When an O atom (bonded to 1 In and 2 Ga; 2.69 Å from the defect) at interstitial H (charge -1; as H on metal; nearest metals Ga at 1.5 Å, Ga at 1.9 Å, Ga at 2.8 Å, In at 3.0 Å and Ga at 3.1 Å) in amorphous indium gallium oxide with an atomic In:Ga ratio of 1:2 is calculated with DFT (r2SCAN) (remark: such values missed their lab check; a learned potential made the glass; usually not the lowest form at this charge), the NQCC C_Q for ¹⁷O is 5.18 MHz and the quadrupolar asymmetry parameter η_Q is 0.68.
When the Sc-C pair (ScHf–CO) in monoclinic hafnium oxide (most favourable atomic arrangement for each defect charge) is calculated with DFT (r2SCAN) (remark: the supercell may bias an open shell's anisotropy; not checked against measurements), the strain derivative of the defect formation energy, dE_f/dε, for biaxial tension in the (001) plane, q = +2, E_F at the VBM is -45 meV/% and the rate of change of formation energy with axial tensile strain, stress applied along [100] only, charge +2, electron chemical potential at the valence band maximum is 25 meV/%.
When one triplet O2 molecule in GeO2 with an amorphous structure (energetically preferred site in one glass model, centered 2.76 Å from the nearest atom of the unperturbed network, closest approach O–O at 2.87 Å) is calculated with r²SCAN+rVV10 (remark: not checked against measurements; a learned potential made the glass; the search can miss sites where the gas takes an electron or reacts), the insertion energy (from the gas phase, negative when bound) is -0.30 eV and the ZPE correction to E_sol is 0.03 eV.
We ran r²SCAN+rVV10 on Ta on Se's site in free-standing monolayer 2H-WSe2 (remark: a lower bound, as the guest's own compounds aren't counted; not checked against measurements) and found that its formation energy at q = 0 under tungsten-rich conditions with body-centered cubic tantalum as the Ta source is 4.25 eV and its formation energy at q = 0 under selenium-rich conditions with body-centered cubic tantalum as the Ta source is 5.06 eV.
We ran RPBE at r²SCAN's lattice on Li on Ga's site in β-Ga2O3 [C2/m] (charge 0, at a 4-fold site of Ga, Cs symmetry, atom: the defect's Li, with 4 O as neighbours) and found that its ω_E (stiffest axis, all other atoms clamped) is 547 1/cm.
When an In dangling bond (backed by two As and one O) near the interface of Al2O3 on In-terminated InAs(001) (0.7 Å into the InAs from interface 2, the lower cation-terminated (001) face of InAs against Al2O3, total charge 0, reaction: In• + NH3 → In-NH2 + H) is calculated with DFT (r2SCAN) (remark: one path at one site in one model; the released atom ends up bonded, not free; more than one step, with one saddle converged; a carrier stays in the bands, so the reacting atoms have another charge; only H's modes are counted, with one too many at the saddle; not checked against measurements), the zero-point energy contribution to the forward reaction barrier for hydrogen (¹H) is -0.154 eV, the ZPE correction to the forward barrier (D) is -0.109 eV, the ΔZPE of the reverse barrier with hydrogen is -0.009 eV, the ΔZPE‡_rev (D) is -0.007 eV, the ZPE correction to the reaction energy (H) is -0.144 eV and the reaction ZPE change, products minus reactants, with D is -0.102 eV.
When the Cl-C pair (ClO–CAl) in corundum (alumina) (most favourable atomic arrangement for each defect charge) is calculated with hybrid DFT (HSE06) (remark: not checked against measurements), the relaxation volume in charge state 0 is 11.9 Å3, the dE_f/dε for biaxial strain in the (001) plane, tension positive, q = 0 is -316 meV/%, the minimum ∂E_form/∂ε over orientations, uniaxial tension along [100] with lateral relaxation, charge state 0 is -155 meV/% and the maximum ∂E_form/∂ε over orientations, uniaxial tension along [100] with lateral relaxation, charge state 0 is -69 meV/%.
We ran r²SCAN-D4//ωB97X-D3(BJ) on the bimolecular gas-phase exchange ScBr3 + SiH2I2 → ScBr2I + SiH2BrI (remark: not checked against measurements) and found that its enthalpy of reaction at 298 K is 2.1 kJ/mol.